First-principles data

the reaction TiCl4* → TiCl3* + Cl* on Si-terminated C54-TiSi2(111) precovered with 8.8 Si per nm², 1.36 nm² cell | harmonic transition-state theory on RPBE//rev-vdW-DF2 (remark: may be too fast, as any rise to the separated fragments isn't counted) | log10 γ at 300 °C, γ = reaction probability per gas-surface collision -12.6
interstitial O in the subsurface of Si-terminated NbSi<sub>2</sub>(10-12), O coverage 4.9 atoms/nm² (5 per cell), most weakly bound atom at its most stable site 2.15–4.3 Å below the surface, the rest staying adsorbed | rev-vdW-DF2 | O height above the topmost atoms of the clean surface -3.40 angstrom | nearest O–Si separation 1.70 angstrom | distance from O to its nearest O neighbor in the adlayer 4.16 angstrom | partial charge on O from Bader analysis -1.68 e